DFT results

formula  case  theory  remark  result
amorphous In-Ga mixed oxide with a molar In-to-Ga ratio of 1:1  Ga atom (bonded to 4 O; 3.48 Å from the defect) at an O vacancy (charge 0; the missing O was bonded to 3 In; nearest metals In at 1.7 Å, In at 1.9 Å, In at 2.6 Å, Ga at 3.4 Å and Ga at 3.5 Å)  r2SCAN meta-GGA  not checked against measurements; a learned potential made the glass; with the core hole its sign may differ  initial-state Ga 1s core-level binding energy shift relative to the Ga average in the defect-free film -0.01 eV; initial-state Ga 1s core-level binding energy shift relative to the same atom in the defect-free structure 0.17 eV
baddeleyite-type HfO2  chromium atom occupying a hafnium lattice site, charge -2, spin 2, about C1 symmetry, nucleus: O with 2 Hf at 1.99 to 2.07 Å and 1 Cr at 2.00 Å, 2.0 Å from the atom with the most spin  DD-PBE0 on HSE06 geometries  -  a_iso(¹⁷O) 2.85 MHz; oxygen-17 anisotropic hyperfine constant b, defined by A∥ = a + 2b 0.29 MHz; atomic spin population (Voronoi partitioning) 0.030 electrons
AlN(10-10) with every surface Al capped by one NH2 and every surface N by one H  reaction NH2* + aniline → NHPh* + NH3 (surface group's replacement), 0.93 nm² supercell  RPBE//r2SCAN+rVV10  not checked against measurements; a lower path may exist; includes a rearrangement after desorption  overall barrier Eb (biggest climb from any state to a downstream state, up to and including desorption) 2.35 eV
H/Si0.5Ge0.5(100)-(2×1) with two H per dimer (one on each atom)  gain peak (mostly the Si-H stretch of SiH bonded to two Ge and Si) in the infrared difference spectrum (after less before, reacting groups only, field normal to the surface, 20 cm-1 line width) of the step Si-H* + Hf(NMe2)4 → Si-Hf(NMe2)3* + HNMe2, cell area 1.2 nm²  r2SCAN+rVV10  not checked against measurements; this method's intensities are noisy on Si and Ge, and weak ones by twofold or more; one random arrangement of the alloy; the product may have lower forms  IR intensity increase ΔI per cell, as one line of the same peak height 30 km/mol
vacancy of S in free-standing monolayer PdS2 (pentagonal)  -  r2SCAN+rVV10 with spin–orbit coupling  such values missed their lab check  (-1/-2) charge transition level above the VBM 2.15 eV; (-1/-2) charge transition level below the CBM -0.73 eV; (-1/-2) charge transition level relative to the vacuum level -3.60 eV
loss of one F atom from adsorbed WOF3 to the W(110) surface, leaving WOF2* and F*  -  RPBE//rev-vdW-DF2  this method puts whole depositions too far uphill  reaction energy at infinite separation of the adsorbed species 0.14 eV
CH3CH2O/Co(0001)  -  rev-vdW-DF2  -  shortest O-Co distance (adsorbate O, surface Co) 1.98 Å; C–H bond length in the adsorbate 1.10 Å; r(C–C) within the adsorbate 1.51 Å; C–O bond length in the adsorbate 1.45 Å
C-doped InP (F-43m, 6.1×10²⁰ cm⁻³, 3.12% of P sites substituted)  periodic dopant array, charge state q = 0, cell fixed to the undoped r2SCAN+rVV10 lattice, no SOC  r2SCAN meta-GGA  the same calculation in HSE06 missed its lab check  calculated change in the gap between the host-like VBM and CBM on doping -0.111 eV